Simulation summary

At the harmonic transition-state theory on rev-vdW-DF2 level, Cl loss from adsorbed SiH2Cl2 to give SiH2Cl* and Cl* on the Co/Si termination of CoSi(100) after preadsorption of 3.4 CH2CHCH2/nm² (slab cell with a surface area of 1.17 nm²) (remark: this method missed its lab check on clean surfaces' barriers; the layer rearranges into a higher form than its reference, and a lower one may exist; the saddle has no imaginary mode on a rigid slab) shows a log10 of the backward rate constant in s⁻¹ (300 °C, per site at unit coverages) of 4.5.
At the harmonic transition-state theory on RPBE//rev-vdW-DF2 level, decomposition of surface-bound cyclo[CH(SiI2)CHCHCHCH] to surface cyclopentadienyl and surface SiI2 on Ti5Si3(0001) terminated by both Si and Ti (remark: the program warned about an electronic state) shows a log10 of the backward rate constant in s⁻¹ (300 °C, per site at unit coverages) of -8.4.
According to harmonic transition-state theory on r²SCAN+rVV10//rev-vdW-DF2, the reaction Ru(Me-amd)2(CO)2* → Ru(Me-amd)(CO)2* + Me-amd* on Ru(10-15) precovered with 17.7 Si per nm² (1.69 nm² cell, Me-amd: N,N'-dimethylacetamidinate) (remark: the same calculation in rev-vdW-DF2 missed its lab check on clean surfaces' barriers; the surface itself rearranges; the layer rearranges into a lower form than its reference; the layer is metastable; DFT didn't follow the whole path) has a log10 of the backward rate constant in s⁻¹ (300 °C, per site at unit coverages) of -19.4.
According to harmonic transition-state theory on RPBE//rev-vdW-DF2, surface-bound Si(CH3)3(N(C(CH3)(NCH3))(CH3)) splitting into surface-bound Me-amd and Si(CH3)3 on Ni(111) (Me-amd: N,N'-dimethylacetamidinate) has a log10 of the backward rate constant in s⁻¹ (300 °C, per site at unit coverages) of -7.3 and a log10 of the reaction probability per collision from the gas (300 °C) of -27.3.
At the harmonic transition-state theory on r²SCAN+rVV10//rev-vdW-DF2 level, the reaction SiI3CH3* → SiI2CH3* + I* on Si/Ti-terminated C54-TiSi2(131) (axes a < b < c) (remark: the same calculation in rev-vdW-DF2 missed its lab check on barriers; it probably has a faster way to split; further bonds break past the saddle) shows a log10 of the backward rate constant in s⁻¹ (300 °C, per site at unit coverages) of 1.4 and a log10 of the reaction probability per collision from the gas (300 °C) of 0.0.
At the harmonic transition-state theory on rev-vdW-DF2 level, the reaction HCOOH* → CHOH* + O* on Rh(111) precovered with 3.0 PF3 per nm² (1.01 nm² cell) (remark: this method missed its lab check on clean surfaces' barriers; an adsorbed state may be short-lived; the barrier may be too high, as the path starts above the reactants' lowest state) shows a log10 of the backward rate constant in s⁻¹ (300 °C, per site at unit coverages) of 5.7.
At the harmonic transition-state theory on RPBE//rev-vdW-DF2 level, the elementary step SiF4* → SiF3* + F* on the Si-precovered (15.3 per nm²) Si-terminated IrSi(011) surface, axes b < a < c (slab cell with a surface area of 1.57 nm²) (remark: the surface itself rearranges; the layer is metastable; DFT didn't follow the whole path) shows a log10 of the backward rate constant in s⁻¹ (300 °C, per site at unit coverages) of -7.0 and a log10 of the reaction probability per collision from the gas (300 °C) of -13.3.
According to harmonic transition-state theory on optB88-vdW//rev-vdW-DF2, the reaction Pt(CH3)2(CO)2* + H* → Pt(CH3)(CO)2* + CH4* on the Pt(111) surface (remark: the same calculation in rev-vdW-DF2 missed its lab check on barriers; a ligand is bound by another atom than usual) has a log10 of the backward rate constant in s⁻¹ (300 °C, per site at unit coverages) of 3.0.
At the harmonic transition-state theory on RPBE//rev-vdW-DF2 level, the reaction Br2* → 2 Br* on Mo/Si-terminated tetragonal MoSi2(110) (remark: no saddle, as the path falls straight to the products; a reactant or product has no intact minimum) shows a log10 of the backward rate constant in s⁻¹ (300 °C, per site at unit coverages) of -7.7.
According to harmonic transition-state theory on RPBE//rev-vdW-DF2, the reaction H2* → 2 H* on Al-terminated Al3Ti(110) precovered with 11.4 Cl per nm² (slab cell with a surface area of 1.4 nm²) (remark: the surface itself rearranges; the layer rearranges into a lower form than its reference; an adsorbed state may be short-lived; the layer has a lower arrangement that the search missed; the barrier may be far too high, as the path may not begin at the reactant's lowest pose; may include a further rebuilding of the surface; a lower path may have been missed; DFT didn't follow the whole path) has a log10 of the backward rate constant in s⁻¹ (300 °C, per site at unit coverages) of 3.5.
According to harmonic transition-state theory on rev-vdW-DF2, the dissociation of adsorbed SiHI2 into adsorbed SiI2 and H on the N-covered, Si-terminated Mo3Si(110) surface (14.8 N nm⁻²) (slab cell with a surface area of 1.35 nm²) (remark: this method missed its lab check on clean surfaces' barriers; the surface itself rearranges; the layer rearranges into a lower form than its reference; the layer has a lower arrangement that the search missed; counts from the reactant's rearranged layer; the top may be too high, as its layer is in a higher form than the reactant's; may include a further rebuilding of the surface; the products may have a lower form, or attract) has a log10 of the backward rate constant in s⁻¹ (300 °C, per site at unit coverages) of 11.8.
At the harmonic transition-state theory on r²SCAN+rVV10//rev-vdW-DF2 level, AlH(CH3)2* → AlH(CH3)* + CH3* on Cl-precovered (5.9 nm⁻²) Al/Rh-terminated RhAl(110) (slab cell with a surface area of 1.01 nm²) (remark: the same calculation in rev-vdW-DF2 missed its lab check on clean surfaces' barriers; the layer rearranges into a higher form than its reference, and a lower one may exist; no saddle, and the path may rise further) shows a log10 of the backward rate constant in s⁻¹ (300 °C, per site at unit coverages) of 8.4 and a log10 of the reaction probability per collision from the gas (300 °C, if the layer doesn't block it) of 0.0.